Crystal, Space group, System, Functional, Remark, Substitution energy [eV]
diamond-cubic Ge, Fd-3m, "Ru substituting for Ge, 1 in 54", r²SCAN+D3(BJ), -, 1.26
AuZn₄Ga, "P4/mmm, No. 123", "point defect Ge_Ga, substitution level 1/4", HSE06, doubtful, 0.47
HfAuAg, "P4/nmm, No. 129", "point defect Ga_Au, substitution level 1/8", PBEsol, -, 0.59
Ca₂Pd₆Sb₃, "P31m, No. 157", "point defect In_Sb, substitution level 1/9", HSE06, -, 0.85
K2SrCd2O4, C2/m, "Rb substituting for K, 1 in 6", HSE06, doubtful: it includes the strain energy of another functional's geometry, 0.19
Nb₂BGe, "P6₃/mmc, No. 194", "point defect Si_Ge, substitution level 1/8", r2SCAN, doubtful, 0.00
CdZn5S3Se3, Cm, "Al substituting for Zn (site 3 of 5), 1 in 15", r2SCAN, -, 1.14
Hf3S3Se2Te, P3m1, "As substituting for Te, 1 in 4", r²SCAN+D3(BJ)-ATM, doubtful, 1.00
HfZr₂C₃, "I4/mmm, No. 139", "point defect P_C (next to 4 Hf and 2 Zr), substitution level 1/15", SevenNet-0 (machine-learned potential), -, -0.09
1T-TiS₂, "P3̄m1, No. 164", "point defect As_Ti, substitution level 1/9", r²SCAN+D3(BJ), -, 4.82
NaPt₃O₄, "Pm3̄n, No. 223", "point defect Pd_Pt, substitution level 1/12", r²SCAN+rVV10, -, -0.04
Y4AsSe3, I4/mmm, "La substituting for Y (next to 2 As and 4 Se), 1 in 16", r2SCAN, -, -0.16
Ru2B3, P63/mmc, "Zr substituting for Ru, 1 in 16", MACE-MPA-0 (machine-learned potential), -, 0.38
MgBi₂O₆, "P4₂/mnm, No. 136", "point defect Nb_Bi, substitution level 1/8", HSE06, doubtful: it includes the strain energy of another functional's geometry, -7.01
Hf₃Ir₂CuAl₃, "P31m, No. 157", "point defect Pt_Ir, substitution level 1/6", LDA, doubtful: it includes the strain energy of another functional's geometry, -0.26
ilmenite NiTiO3, R-3, "Fe substituting for Ti, 1 in 8", r2SCAN, not the ground state; doubtful, 6.25